Calculated properties

compound & case & functional & remark & ⁶⁷Zn quadrupole coupling constant (C_Q) [MHz] & quadrupolar asymmetry parameter η$_{Q}$ \\
\hline
a-InGaZnO$_{4}$ cooled at a rate of 3 × 10¹² K/s & Zn atom (bonded to 4 O; 2.91 Å from the defect) at interstitial H (charge +1; as a hydroxyl; nearest metals Zn at 2.4 Å, In at 2.6 Å, In at 2.7 Å, Zn at 2.9 Å and Zn at 3.0 Å) & r²SCAN & such values missed their lab check; a learned potential made the glass; the sign means little, as η is near 1 & 11.3 & 0.98 \\